- ordered Mg0.5Zn0.5O(100) in Pmn2_1, No. 31, thickness t = 9.9 Å: revPBE EA 3.43 eV
- B1 aluminum nitride(110), thickness t = 7.2 Å: SCAN EA 3.52 eV; vs measured: AlN (P63mc): electron affinity = 1.9 eV
- cubic zinc telluride(110), thickness t = 8.7 Å: HSE06@PBE EA 3.23 eV; vs measured: ZnTe (zincblende, F-43m): electron affinity = 3.53 eV
- niobium(V) oxide(010) in Pmmn, No. 59, thickness t = 12.9 Å: GGA-PBEsol EA 4.60 eV; vs measured: Nb2O5 (phase not stated): electron affinity = 4.25 eV (from conduction band minimum versus vacuum)
- B2PSb(11-20) in P3m1, No. 156, thickness t = 3.5 Å: revPBE EA 4.17 eV
- As2Ga3Sb(010) in Imm2, No. 44, thickness t = 12.3 Å: GGA-PBEsol EA 4.06 eV
- CsI3 in Pnma, (010) surface, 10.2 Å film: SCAN EA 3.75 eV
- tetragonal zircon BiVO4 in I41/amd, (110) surface, 10.5 Å film: GGA-PBE EA 5.13 eV
- ordered Sn0.5Ge0.5S0.5Se0.5 in Pmc2_1, No. 26, ultrathin sheet, layer count 1: HSE06@PBE (remark: doubtful) EA 3.64 eV
- Al3BN4, ultrathin sheet: HSE06@PBE EA 2.10 eV
- rock-salt scandium mononitride(001), thickness t = 9.0 Å: GGA-PBE EA 3.44 eV
- Sn2STe in Cm, (010) surface, 6.4 Å film: DFT-LDA EA 4.23 eV
- CuIInP(11-20) in R3m, No. 160, thickness t = 6.2 Å: HSE06+D4 EA 4.04 eV
- Bi2SSe2 in R-3m, No. 166, ultrathin sheet, 2 layers thick: DFT-LDA EA 5.42 eV
- zirconium dioxide, (100) slab, thickness ≈ 7 Å, S substituted for the outermost O: r²SCAN EA 5.23 eV
- cadmium germanium nitride(11-20) in P3m1, No. 156, thickness t = 8.2 Å: GGA-PBEsol EA 4.96 eV